First-principles data

Ta2AlO6 (P42/mnm) was studied in r2SCAN+rVV10, where its E_f equals -3.10 eV per atom.
Within HSE06, MgPd5Ag4 (#123) (remark: doubtful: it includes the strain energy of another functional's geometry) is found to have an E_f of -0.29 eV per atom.
W2P3 (#12) was studied in r2SCAN+D3(BJ)-ATM+SOC, where its E_f equals -0.41 eV per atom.
Within PET-OMat-S+D3(BJ) (machine-learned potential), Si2SSe3 (#8) is found to have an E_f of -0.47 eV per atom.
Sr2Pt2Sn (#15) was studied in r2SCAN+SOC (remark: doubtful: it includes the strain energy of another functional's geometry), where its E_f equals -0.93 eV per atom.
Ag5Sn (R32) was studied in SevenNet-0 (machine-learned potential), where its E_f equals -0.02 eV per atom.
Within MACE-MPA-0 (machine-learned potential), a sheet of AlGeTe3 (#36) (1L nanosheet) (remark: doubtful: it includes the strain energy of another functional's geometry) is found to have an E_f of -0.22 eV per atom.
Within PBEsol, BaSr2S3 (C2/c) is found to have an E_f of -2.18 eV per atom.
Ni3PdCu (#63) was studied in HSE06 (remark: doubtful), where its E_f equals -0.13 eV per atom.
Within r2SCAN+rVV10, ULa2O6 (#164) is found to have an E_f of -3.65 eV per atom.
Within r2SCAN, Sr4MgZnSbAs3 (Cm) is found to have an E_f of -1.17 eV per atom.
ζ-Ti4N3 was studied in PBEsol, where its E_f equals -1.74 eV per atom.